Calculated properties

Ga1 S8 V4 [F-43m], -1.2% uniaxial strain along [001] | CHGNet 0.3.0 (machine-learned potential) | total energy per atom referenced to zero strain 0.325 meV atom⁻¹ | uniaxial stress (+ tensile, − compressive) -0.469 GPa
As1 K4 P1 Zn1 [R3m], +3% uniaxial strain along [11-20], other dimensions held | DFT (PBEsol) | total energy per atom referenced to zero strain 2.722 meV atom⁻¹ | uniaxial stress (+ tensile, − compressive) 0.870 GPa
ordered Ge<sub>1.5</sub>Si<sub>1.5</sub>N<sub>4</sub> [C2], -2% biaxial strain in the (010) plane | DFT (PBEsol) | total energy per atom referenced to zero strain 7.793 meV atom⁻¹ | mean in-plane stress (negative in compression) -5.830 GPa
Co1 Fe1 Ni2 [R-3m], -0.5% biaxial strain in the (0001) plane | SevenNet-l3i5 (machine-learned potential) | total energy per atom referenced to zero strain 0.541 meV atom⁻¹ | mean in-plane stress (negative in compression) -1.613 GPa
ordered Mg<sub>0.5</sub>Zn<sub>0.5</sub>O [Pmc2<sub>1</sub>], +3% uniaxial strain along [100], other dimensions held | AM05 | total energy per atom referenced to zero strain 6.522 meV atom⁻¹ | uniaxial stress (+ tensile, − compressive) 5.601 GPa
monoclinic Li<sub>2</sub>SO<sub>4</sub>, -2.25% uniaxial strain along [010], other dimensions held | r²SCAN+D3(BJ) | total energy per atom referenced to zero strain 1.504 meV atom⁻¹ | uniaxial stress (+ tensile, − compressive) -1.908 GPa
Al1 H1 O2 [Cmc2<sub>1</sub>], +1.6% biaxial strain in the (010) plane, other dimensions held | PBE+D3(BJ) | total energy per atom referenced to zero strain 4.560 meV atom⁻¹ | mean in-plane stress (negative in compression) 6.150 GPa
Al1 In1 O3 [C2/m], +4.5% uniaxial strain along [001], other dimensions held | DFT (PBEsol) | total energy per atom referenced to zero strain 19.64 meV atom⁻¹ | uniaxial stress (+ tensile, − compressive) 11.94 GPa